Na₂MgCl₂Br₂ [Cmmm, #65] was studied in DD-r2SCANH, where its theoretical bandgap equals 7.68 eV.
Within HSE, neutral antisite Sb on the As sublattice (SbAs) (site 3 of 3) in In₄Ga₂As₃Sb₃ [Pm, #6] (24 atoms per supercell, pure elements as reference) (remark: doubtful: it includes the strain energy of another functional's geometry) is found to have a defect formation energy of 0.24 eV.